formula	system	method	remark	desorption energy of both gaseous products [eV]
amorphous SiO2 with 4.1 Si-CH3 per nm²	etch step (*O)2Si(CH3)2 + HF(g) + HF(g) → (*O)2SiF(CH3) + CH4(g) + HF(g) (HF replacing CH3, with a second HF as the proton's relay), at the Si that starts bonded to O at 1.64, O at 1.65, C at 1.84 and C at 1.85 Å, whose 1.85 Å bond breaks, 1.45 nm² cell	r2SCAN+rVV10	not checked against measurements; a better way to the gas may need less; may include the release of crowding strain; one patch of a glass that a learned potential made; one site of one small amorphous model	0.58
monoclinic HfO2(-111) hydroxylated with 2.3 terminal OH, 2.3 bridging OH and 2.3 H2O per nm²	etch step *Hf + *OH + HF(g) + H2O(g) → *Hf-F + H2O(g) + H2O(g) (HF turning OH into H2O, with H2O as the proton's relay), 1.31 nm² cell	HSE06-D3(BJ)//r2SCAN+rVV10	not checked against measurements; a better way to the gas may need less	1.82